formula	symmetry	functional	remark	result
La5Ni6Si6	I4/mmm	r²SCAN+rVV10	-	energy of formation -0.74 eV per atom
NaLaGe	Pnma	DFT (r2SCAN)	-	density 4.77 g/cm³; energy above competing phases 86 meV/atom; cohesive energy 3.54 eV/atom; states at Fermi level 0.03 per eV per atom
WS2 grown in a hydrogen ambient (10^−3.5 bar, 600 °C, anion share 0.6) with Ta at a doping level of 10^20.4 cm⁻³ and given a post-growth anneal at 425 °C	-	r²SCAN	hydrogen from H2 or its compound with the anion, whichever gives it the lower chemical potential; in holes, at the solubility limit	log10 of the doping limit per cm³ 20.43
CuIn2Se3Br	Cm	DFT (r2SCAN)	-	energy of formation -0.62 eV per atom